Calculations on the association complex formed by GeCl₃CH₃ and Al(CH₃)₃ in the gas phase before they exchange ligands to yield GeCl₂(CH₃)₂ and Al(CH₃)₂Cl (2S+1 = 1) with ωB97X-D3(BJ) yield an entropy difference ΔS vs. free reactants (298 K, 1 bar) of -153.6 J/(mol K) and a net Hirshfeld charge on the first reactant moiety of 0.23 e.
Calculations on the product complex of the gas-phase ligand exchange Nb((CH3)3CN)(N(CH3)2)3 + SiH(CH3)3 → NbH((CH3)3CN)(N(CH3)2)2 + Si(CH3)3(N(CH3)2) (2S+1 = 1) with ωB97X-D3(BJ) yield an entropy difference ΔS vs. free reactants (298 K, 1 bar) of -199.5 J/(mol K) and a net Hirshfeld charge on the first reactant moiety of 0.05 e.
Calculations on the product complex for the gas-phase ligand-exchange reaction SnCl₂ + SiH₂I₂ → SnClI + SiH₂ClI (2S+1 = 1) with ωB97X-D3(BJ) yield an entropy difference ΔS vs. free reactants (298 K, 1 bar) of -158.0 J/(mol K), a d(Sn–I) of the additional bond between the reactants of 3.13 Å, a Mayer bond index of the additional Sn–I bond joining the two reactants of 0.33 and a net Hirshfeld charge on the first reactant moiety of -0.07 e.
With ωB97X-D3(BJ), we obtain for an intermediate in the insertion RhCl(CO)₂(g) + GeH₂(g) → Rh(GeH₂Cl)(CO)₂(g) (singlet state, off-pathway, with both old and new bonds present) an entropy difference ΔS vs. free reactants (298 K, 1 bar) of -158.9 J/(mol K), a d(Rh–H) of the additional bond between the reactants of 1.71 Å, a Mayer bond index of the additional Rh–H bond joining the two reactants of 0.44 and a net Hirshfeld charge on the first reactant moiety of 0.03 e.
With ωB97X-D3(BJ), we obtain for the reactant complex of the gas-phase abstraction Al(N(CH3)2)3 + NH2 → Al(CH3NCH2)(N(CH3)2)2 + NH3 (doublet) an entropy difference ΔS vs. free reactants (298 K, 1 bar) of -133.5 J/(mol K), a d(Al–N) of the additional bond between the reactants of 1.80 Å, a Mayer bond index of the additional Al–N bond joining the two reactants of 1.11, a net Hirshfeld charge on the first reactant moiety of 0.25 e and an excess of spin-up over spin-down electrons on the first reactant's atoms of 1.00.
Calculations on the association complex formed by AlH(CH₃)₂ and SiCl(CH₃)₃ in the gas phase before they exchange ligands to yield AlH(CH₃)Cl and Si(CH₃)₄ (2S+1 = 1) with ωB97X-D3(BJ) yield an entropy difference ΔS vs. free reactants (298 K, 1 bar) of -157.2 J/(mol K) and a net Hirshfeld charge on the first reactant moiety of -0.25 e.
Calculations on the reactant complex of the gas-phase protolysis InCl3 + CH3SH → In(CH3S)Cl2 + HCl (singlet) with ωB97X-D3(BJ) yield an entropy difference ΔS vs. free reactants (298 K, 1 bar) of -145.1 J/(mol K) and a net Hirshfeld charge on the first reactant moiety of -0.32 e.
With ωB97X-D3(BJ), we obtain for the reactant complex of the gas-phase protolysis Pt(OH)F5 + H2O → Pt(OH)2F4 + HF (triplet) an entropy difference ΔS vs. free reactants (298 K, 1 bar) of -147.3 J/(mol K), a d(F–O) of the additional bond between the reactants of 2.10 Å, a Mayer bond index of the additional F–O bond joining the two reactants of 0.32, a net Hirshfeld charge on the first reactant moiety of -0.34 e and an excess of spin-up over spin-down electrons on the first reactant's atoms of 1.23.